Computed values

Compound	Symmetry	Functional	Result
CrCl₂F₄	C2/m, #12	r2SCAN+rVV10	hyperbolic spectral bandwidth Δ(ħω) 1.80 eV; average interband ε₂ between 800 and 2500 nm 0.43
Ba₂AcRhO₆	C2/m, #12	r2SCAN	density of states at the Fermi level 0.32 per eV per atom
Zr5Zn2Bi	I4/mcm	r2SCAN	density of states at the Fermi level with spin-orbit coupling 0.63 per eV per atom
Cs2EuBr4	I4/mmm	r2SCAN+rVV10	convex hull distance ΔE_hull 41 meV/atom; E_coh 3.56 eV per atom; crystallographic density Dx 4.02 g/cm^3
CsPuO₂(CO₃)	P6₃/mmc, #194	r2SCAN	calculated E_gap 2.12 eV
Na₃DyEr₂S₆	C2/m, #12	r2SCAN	electron effective mass 0.54 m_0
La₃Ag₂	P4/mmm, #123	r2SCAN	La 5d projected DOS at the Fermi level (states/eV per La atom) 1.07; La 4f projected DOS at the Fermi level (states/eV per La atom) 0.12; Ag 4d projected DOS at the Fermi level (states/eV per Ag atom) 0.068
NiPdNpO₆	P3̄1c, #163	r2SCAN+U	cell volume per atom 11.6 Å³/atom
LaGe₃	P6₃/mmc, #194	r2SCAN	optical absorption per unit volume of a small spherical particle in water between 400 and 700 nm 11 μm²/μm³; optical absorption per unit volume of a small spherical particle in water between 700 and 1350 nm 2.8 μm²/μm³
C₁₀H₆N₄O₄	P2₁/c, #14	HSE06	calculated minimum direct band gap 3.09 eV; bandgap calculated with spin–orbit coupling (SOC) 3.09 eV
Mn₂Zn₁₁	I4̄3m, #217	r2SCAN	formation energy from the elements -0.06 eV per atom
Ta₃NbMoS₁₀	R3m, #160	r2SCAN+rVV10	formation energy from the elements -1.16 eV per atom
Al2Te2Se	Imm2	r2SCAN+rVV10	shortest Al–Se bond length 2.33 Å; shortest Al–Te bond length 2.65 Å
CaPd₄Ga₈	I4/mmm, #139	r2SCAN	n(Pd 4d) per atom summed over filled states 9.3; occupied Pd 4d band center relative to the Fermi level -3.86 eV; n(Ga 4s) per atom summed over filled states 1.1; occupied Ga 4s band center relative to the Fermi level -6.80 eV; n(Ga 4p) per atom summed over filled states 2.2; occupied Ga 4p band center relative to the Fermi level -4.02 eV
LiBr·2H2O	P21/c	HSE06	calculated minimum direct band gap 5.74 eV; bandgap calculated with spin–orbit coupling (SOC) 5.65 eV
LiCrBO₃	P1̄, #2	r2SCAN+U	electron effective mass 3.10 m_0